Computed values

## cubic NaLi2As (space group Fm-3m)
AM05 results
hole eff. mass (directional harmonic avg.): 0.273 m_e

## orthorhombic ordered Hg0.5Zn0.5S (space group Pna21)
DFT-PBEsol results
hole eff. mass (directional harmonic avg.): 0.229 m_e

## trigonal Ge2Bi2S5 (space group P-3m1)
rVV10 results
remark: doubtful
hole eff. mass (directional harmonic avg.): 0.354 m_e

## SnSi5P6 (space group Cm)
DFT-r2SCAN results
hole eff. mass (directional harmonic avg.): 0.395 m_e

## orthorhombic BaCa2S3 (space group Immm)
DFT-r2SCAN results
hole eff. mass (directional harmonic avg.): 0.568 m_e

## Mg2AlTaO6 (space group Fm-3m)
DFT (LDA) results
remark: doubtful
hole eff. mass (directional harmonic avg.): 1.395 m_e

## triclinic Ba3As5PN8O6 (space group P1)
DFT-PBEsol results
remark: doubtful: the cell isn't fully relaxed
hole eff. mass (directional harmonic avg.): 2.091 m_e
Hill-averaged shear modulus GH: 37.93 GPa
modulus of elasticity (Hill average): 96.91 GPa
largest normal-mode wavenumber at the simulation cell's Brillouin-zone center: 1067 cm⁻¹
alloy formation enthalpy from the P-3 parent compounds Ba3P6N8O6 and Ba3As6N8O6: -0.064 meV/atom
Hill-averaged Poisson ratio: 0.277

## orthorhombic B4N2PAs (space group Pmm2)
DFT-r2SCAN results
remark: doubtful: the gap is so narrow that the bands may be inverted
hole eff. mass (directional harmonic avg.): 0.267 m_e

## orthorhombic Cs2HgClBr3 (space group Immm)
TASK results
hole eff. mass (directional harmonic avg.): 0.758 m_e

## cubic TiMnRhSn (space group F-43m)
mBEEF results
hole eff. mass (directional harmonic avg.): 0.401 m_e

## cubic LiTaPtHg (space group F-43m)
DFT (LDA) results
hole eff. mass (directional harmonic avg.): 0.367 m_e

## triclinic SrCu2SiS3Se (space group P1)
DFT-r2SCAN results
hole eff. mass (directional harmonic avg.): 0.909 m_e
Hill-averaged shear modulus GH: 20.28 GPa
modulus of elasticity (Hill average): 52.85 GPa
Hill-averaged Poisson ratio: 0.303
longitudinal sound velocity vl (polycrystalline): 4.200 km s⁻¹